According to DFT (PBEsol), the MgAu2PbSn2 (11-20) surface in #160 (d_slab = 9.2 Å) (remark: doubtful) has a density of states within about 0.2 eV of the Fermi level of 0.394 states/eV per atom.
According to BLYP, a (001) slab of TiGeSi (~9 Å thick, indexed on the ordered crystal's axes) has a density of states within about 0.2 eV of the Fermi level of 0.803 states/eV per atom.
According to DFT (PBE), TaCu in #166 has a density of states within about 0.2 eV of the Fermi level of 0.760 states/eV per atom and a mean Fermi velocity of 5.314 10⁵ m/s.
According to DFT (PBEsol), the bcc iron (111) surface in #229 (d_slab = 8.9 Å) has a density of states within about 0.2 eV of the Fermi level of 1.264 states/eV per atom, a spin polarisation near the Fermi level of 12.89 % and a largest spin moment on one atom of 2.685 μB.
According to DFT (PBE), the Mo5As4 (110) surface in #87 (d_slab = 13.7 Å) has a density of states within about 0.2 eV of the Fermi level of 0.610 states/eV per atom.
According to rev-vdW-DF2, the FeB-type titanium monosilicide (001) surface (d_slab = 4.9 Å) has a density of states within about 0.2 eV of the Fermi level of 1.181 states/eV per atom.
According to DFT (PBE), the hcp copper (10-10) surface (d_slab = 8.7 Å) has a density of states within about 0.2 eV of the Fermi level of 0.353 states/eV per atom.
According to WC, the ordered W0.25Mo0.75 (010) surface in #65 (d_slab = 6.7 Å) (remark: doubtful) has a density of states within about 0.2 eV of the Fermi level of 0.871 states/eV per atom.